Bi2SSe2, freestanding sheet by PBE -> valence band maximum below the vacuum level 6.02 eV